DFT results

Within revPBE+D3, monoclinic MnPS3 (C2/m) (remark: D3 may have made this false) is found to have an E_f of -0.55 eV/atom.